{"formula": "tetragonal NaKPo", "sg": "P4/nmm", "xc": "HSE06", "absorption edge at α = 10 μm⁻¹ [eV]": 3.154, "index of refraction n for 193 nm light": 1.334, "imaginary part of the refractive index at 193 nm": 1.667}
{"formula": "orthorhombic SbNbO4", "sg": "Cmc21", "xc": "MS0", "absorption edge at α = 10 μm⁻¹ [eV]": 3.142, "reflectance at 589 nm [%]": 19.11, "index of refraction n for 589 nm light": 2.553, "imaginary part of the refractive index at 589 nm": 0.000, "index of refraction n for 193 nm light": 1.857, "imaginary part of the refractive index at 193 nm": 1.679, "experimental value": "SbNbO4 (stibiocolumbite, Pna21): refractive index 2.419 (single crystal, at 589 nm, middle principal value)"}
{"formula": "Zn4SeTe3", "sg": "R3m", "xc": "CAM-B3LYP", "remark": "doubtful: the k-mesh, or the interpolation on it, may be too coarse", "absorption edge at α = 10 μm⁻¹ [eV]": 5.424}
{"formula": "monoclinic Ba2CPNBr2", "sg": "Cm", "xc": "PBEsol", "absorption edge at α = 10 μm⁻¹ [eV]": 2.861, "reflectance at 589 nm [%]": 16.48, "index of refraction n for 589 nm light": 2.366, "imaginary part of the refractive index at 589 nm": 0.000, "index of refraction n for 193 nm light": 2.096, "imaginary part of the refractive index at 193 nm": 0.987}
{"formula": "chalcopyrite GaCuS2", "xc": "r²SCANh", "absorption edge at α = 10 μm⁻¹ [eV]": 3.090, "reflectance at 589 nm [%]": 23.69, "index of refraction n for 589 nm light": 2.894, "imaginary part of the refractive index at 589 nm": 0.084, "index of refraction n for 193 nm light": 3.103, "imaginary part of the refractive index at 193 nm": 1.158, "experimental value": "refractive index 2.67 (chalcopyrite)"}
{"formula": "monoclinic ordered Sc0.5Al0.25Ga0.25N", "sg": "Pm", "case": "3 + 3 superlattice", "xc": "HSE06", "absorption edge at α = 10 μm⁻¹ [eV]": 4.840, "reflectance at 589 nm [%]": 17.81, "index of refraction n for 589 nm light": 2.461, "imaginary part of the refractive index at 589 nm": 0.000, "index of refraction n for 193 nm light": 3.214, "imaginary part of the refractive index at 193 nm": 1.730}
{"formula": "tetragonal rubidium copper carbide (RbCuC2)", "sg": "P42/mmc", "xc": "PBEsol", "absorption edge at α = 10 μm⁻¹ [eV]": 2.249, "reflectance at 589 nm [%]": 20.24, "index of refraction n for 589 nm light": 2.620, "imaginary part of the refractive index at 589 nm": 0.186, "index of refraction n for 193 nm light": 1.562, "imaginary part of the refractive index at 193 nm": 0.526}
{"formula": "tetragonal Ga2Se2Te", "sg": "I41md", "xc": "B3LYP", "absorption edge at α = 10 μm⁻¹ [eV]": 3.490, "reflectance at 589 nm [%]": 20.40, "index of refraction n for 589 nm light": 2.648, "imaginary part of the refractive index at 589 nm": 0.000, "index of refraction n for 193 nm light": 2.385, "imaginary part of the refractive index at 193 nm": 1.910}
{"formula": "Mg3ZnSe2S2", "sg": "Cmm2", "case": "1 + 1 superlattice", "xc": "HSE06", "absorption edge at α = 10 μm⁻¹ [eV]": 4.630, "reflectance at 589 nm [%]": 13.38, "index of refraction n for 589 nm light": 2.154, "imaginary part of the refractive index at 589 nm": 0.000, "index of refraction n for 193 nm light": 2.890, "imaginary part of the refractive index at 193 nm": 1.281}
{"formula": "tetragonal aluminum telluride (Al2Te3)", "sg": "I41md", "xc": "TPSS", "absorption edge at α = 10 μm⁻¹ [eV]": 2.978, "reflectance at 589 nm [%]": 24.52, "index of refraction n for 589 nm light": 2.962, "imaginary part of the refractive index at 589 nm": 0.012, "index of refraction n for 193 nm light": 1.428, "imaginary part of the refractive index at 193 nm": 2.193}
{"formula": "tetragonal rubidium copper gold carbide (Rb2CuAuC4)", "sg": "P4/mmm", "case": "2 + 2 superlattice", "xc": "N12-SX", "absorption edge at α = 10 μm⁻¹ [eV]": 3.111, "reflectance at 589 nm [%]": 11.86, "index of refraction n for 589 nm light": 2.051, "imaginary part of the refractive index at 589 nm": 0.000, "index of refraction n for 193 nm light": 1.269, "imaginary part of the refractive index at 193 nm": 0.560}
{"formula": "trigonal Al2InNP2", "sg": "P3m1", "xc": "revTPSS", "absorption edge at α = 10 μm⁻¹ [eV]": 2.534, "reflectance at 589 nm [%]": 27.28, "index of refraction n for 589 nm light": 3.155, "imaginary part of the refractive index at 589 nm": 0.300, "index of refraction n for 193 nm light": 1.971, "imaginary part of the refractive index at 193 nm": 2.426}
{"formula": "cubic TiCaO3", "xc": "PBEsol", "absorption edge at α = 10 μm⁻¹ [eV]": 2.761, "reflectance at 589 nm [%]": 20.97, "index of refraction n for 589 nm light": 2.689, "imaginary part of the refractive index at 589 nm": 0.000, "index of refraction n for 193 nm light": 2.156, "experimental value": "TiCaO3 (perovskite, orthorhombic, Pnma): refractive index 2.38 (at 589 nm)"}
{"formula": "tetragonal ordered TlAgSe0.5S0.5", "sg": "P4mm", "case": "1 + 1 superlattice", "xc": "rev-vdW-DF2", "absorption edge at α = 10 μm⁻¹ [eV]": 0.941, "reflectance at 589 nm [%]": 40.21, "index of refraction n for 589 nm light": 3.962, "imaginary part of the refractive index at 589 nm": 1.373, "index of refraction n for 193 nm light": 1.383, "imaginary part of the refractive index at 193 nm": 2.102}
{"formula": "orthorhombic magnesium tin oxide (MgSnO3)", "sg": "Cmcm", "xc": "SCAN", "absorption edge at α = 10 μm⁻¹ [eV]": 4.367, "reflectance at 589 nm [%]": 10.89, "index of refraction n for 589 nm light": 1.985, "imaginary part of the refractive index at 589 nm": 0.000, "index of refraction n for 193 nm light": 2.124, "imaginary part of the refractive index at 193 nm": 0.462}
{"formula": "trigonal Rb2Pb2AsBi", "sg": "P3m1", "xc": "PBEsol", "absorption edge at α = 10 μm⁻¹ [eV]": 1.016, "reflectance at 589 nm [%]": 40.44, "index of refraction n for 589 nm light": 3.603, "imaginary part of the refractive index at 589 nm": 1.734, "index of refraction n for 193 nm light": 0.829, "imaginary part of the refractive index at 193 nm": 1.414}
{"formula": "tetragonal barium lead titanium oxide (BaPbTi2O6)", "sg": "P4mm", "case": "2 + 2 superlattice", "xc": "r2SCAN", "absorption edge at α = 10 μm⁻¹ [eV]": 3.370, "reflectance at 589 nm [%]": 20.81, "index of refraction n for 589 nm light": 2.678, "imaginary part of the refractive index at 589 nm": 0.000, "index of refraction n for 193 nm light": 2.233, "imaginary part of the refractive index at 193 nm": 1.360}
{"formula": "SrSiO3", "sg": "Pm-3m", "xc": "LDA", "absorption edge at α = 10 μm⁻¹ [eV]": 6.895, "reflectance at 589 nm [%]": 11.47, "index of refraction n for 589 nm light": 2.025, "imaginary part of the refractive index at 589 nm": 0.000, "index of refraction n for 193 nm light": 2.346, "imaginary part of the refractive index at 193 nm": 0.104, "experimental value": "SrSiO3 (monoclinic): refractive index 1.637 (at 589 nm, larger of two listed indices)"}
{"formula": "trigonal K6OSeS", "sg": "P3m1", "case": "1 + 1 superlattice", "xc": "mTASK", "absorption edge at α = 10 μm⁻¹ [eV]": 6.934, "reflectance at 589 nm [%]": 4.979, "index of refraction n for 589 nm light": 1.575, "imaginary part of the refractive index at 589 nm": 0.000, "index of refraction n for 193 nm light": 1.932, "imaginary part of the refractive index at 193 nm": 0.036}
{"formula": "monoclinic ordered GeSe0.25S0.25Te0.5", "sg": "Pm", "case": "2 + 2 superlattice", "xc": "r²SCAN+rVV10", "absorption edge at α = 10 μm⁻¹ [eV]": 1.182, "reflectance at 589 nm [%]": 44.29, "index of refraction n for 589 nm light": 4.492, "imaginary part of the refractive index at 589 nm": 1.445, "index of refraction n for 193 nm light": 1.061, "imaginary part of the refractive index at 193 nm": 2.236}
{"formula": "RbO", "sg": "Cmce", "xc": "PBEsol", "absorption edge at α = 10 μm⁻¹ [eV]": 3.158, "reflectance at 589 nm [%]": 9.021, "index of refraction n for 589 nm light": 1.859, "imaginary part of the refractive index at 589 nm": 0.005, "index of refraction n for 193 nm light": 1.835, "imaginary part of the refractive index at 193 nm": 0.348}
{"formula": "orthorhombic CuBSeS", "sg": "I212121", "case": "1 + 1 superlattice", "xc": "HSE06", "absorption edge at α = 10 μm⁻¹ [eV]": 3.901, "reflectance at 589 nm [%]": 21.86, "index of refraction n for 589 nm light": 2.757, "imaginary part of the refractive index at 589 nm": 0.000, "index of refraction n for 193 nm light": 2.409, "imaginary part of the refractive index at 193 nm": 1.796}
{"formula": "trigonal magnesium mercury arsenide (Mg2HgAs2)", "sg": "P3m1", "xc": "HSEsol", "absorption edge at α = 10 μm⁻¹ [eV]": 1.589, "reflectance at 589 nm [%]": 43.94, "index of refraction n for 589 nm light": 4.370, "imaginary part of the refractive index at 589 nm": 1.530, "index of refraction n for 193 nm light": 1.109, "imaginary part of the refractive index at 193 nm": 2.515}
{"formula": "monoclinic ordered Hf0.25Ti0.25Zr0.5S0.5Se1.5", "sg": "Pm", "case": "1 + 1 superlattice", "xc": "rev-vdW-DF2", "absorption edge at α = 10 μm⁻¹ [eV]": 1.125, "reflectance at 589 nm [%]": 47.69, "index of refraction n for 589 nm light": 2.928, "imaginary part of the refractive index at 589 nm": 2.638, "index of refraction n for 193 nm light": 1.602, "imaginary part of the refractive index at 193 nm": 1.793}